vdW-DF2 run on NiC₄N₂H₈O₄ (space group C2/m), two-dimensional (2D) nanosheet, 2 layers finished: net magnetization = 0.11 μ_B/atom
r2SCAN+rVV10 run on SrCo2Sb2 (space group I4/mmm) finished: net magnetization = 0.38 μ_B/atom
HSE06 run on Fe₂Ge, (101̄0) surface slab, about 11 Å thick, with Ni for the outermost Fe finished: net magnetization = 1.57 μ_B/atom
PBEsol run on Sr2NiO3Cl, (100) film, about 8 Å thick, with Mn for the outermost Ni finished: net magnetization = 0.36 μ_B/atom
r2SCAN run on WVGeSi₃ (space group Amm2), (010) facet, 6.8 Å film finished: net magnetization = 0.29 μ_B/atom
WC run on manganese(II) hexafluorotitanate (space group Fm3̄m) finished: net magnetization = 0.62 μ_B/atom
HSE06 run on potassium chromium disulfide (space group P3̄m1), (101̄0) facet, 6.2 Å film finished: net magnetization = 0.75 μ_B/atom
HISS run on Ni₄PtFeMn₄, (110) surface slab, about 9 Å thick (on the ordered crystal's own axes), with Cr for the outermost Mn finished: net magnetization = 2.35 μ_B/atom
optPBE-vdW run on RhNiCo₂Ru₂ (space group Pmm2) finished: net magnetization = 0.58 μ_B/atom
HSE06 run on Mn5Co6Si (space group Immm), (001) surface, 11.9 Å film finished: net magnetization = 2.21 μ_B/atom
r2SCAN run on Pt₆RhCo₃La₂ (space group C2/m) (remark: not the ground state) finished: net magnetization = 0.62 μ_B/atom
PBEsol run on Co₂FeSe₄ (space group C2/m) finished: net magnetization = 0.19 μ_B/atom
PBEsol run on NiCuO₂, (100) surface slab, about 7 Å thick (on the ordered crystal's own axes) finished: net magnetization = 0.26 μ_B/atom
r2SCAN run on CoCrVNb (space group I4/mmm) (remark: doubtful) finished: net magnetization = 0.29 μ_B/atom
PBEsol run on CoFe₂Ni₃ (space group P1) finished: net magnetization = 1.43 μ_B/atom
PBEsol run on Al₃Rh₈Mn₄Si (space group Pm3̄m) finished: net magnetization = 1.07 μ_B/atom
r2SCAN run on LiOsF6 (space group R-3), (10-10) surface, 4.6 Å film finished: net magnetization = 0.38 μ_B/atom
rVV10 run on VZrHfTe₄Se₂ (space group P1) finished: net magnetization = 0.15 μ_B/atom
PBEsol run on MoSmO₄ (space group I4₁/amd) finished: net magnetization = 0.99 μ_B/atom
r2SCAN run on ReMn₃O₆ (space group P2₁/c) (remark: not the ground state; doubtful: the run may have ended in a false, metastable or unconverged electronic or spin state) finished: net magnetization = 1.01 μ_B/atom
rVV10 run on FeTaTe₂ (space group P3m1), two-dimensional (2D) nanosheet, 1 layer finished: net magnetization = 0.25 μ_B/atom
mBEEF run on MgVN2 (space group R-3m) finished: net magnetization = 0.25 μ_B/atom
r2SCAN run on MnNa₂Br₂Cl₂ (space group Pmm2) finished: net magnetization = 0.71 μ_B/atom
HSE06 run on NiPt₂W, (100) surface slab, about 10 Å thick ({110} on the underlying tetragonal axes), with Co for the outermost Ni finished: net magnetization = 0.13 μ_B/atom
r2SCAN+rVV10 run on Co2NiGa3 (space group P4/mmm), (110) surface, 3.9 Å film finished: net magnetization = 0.57 μ_B/atom
HISS run on NiCoFe₂ (space group R3m), (112̄0) facet, 4.9 Å film finished: net magnetization = 2.32 μ_B/atom
LDA run on CrPS4 (space group C2/m), sheet, 2 layers finished: net magnetization = 0.50 μ_B/atom
PBEsol run on NiMnFeCa₄C₅ (space group Cm) finished: net magnetization = 0.25 μ_B/atom
HSE06 run on Pb₂InFe₃ (space group Cmmm) finished: net magnetization = 1.44 μ_B/atom
HSE06 run on Co₈Fe (space group I4/mmm), (100) facet, 3.7 Å film (remark: doubtful: the run may have ended in a false, metastable or unconverged electronic or spin state) finished: net magnetization = 2.15 μ_B/atom
r2SCAN run on PuRu (space group Pm-3m), (110) surface, 11.7 Å film (remark: doubtful) finished: net magnetization = 2.19 μ_B/atom
r2SCAN run on IrMnSrP₂ (space group I4̄m2), (100) facet, 5.9 Å film finished: net magnetization = 0.60 μ_B/atom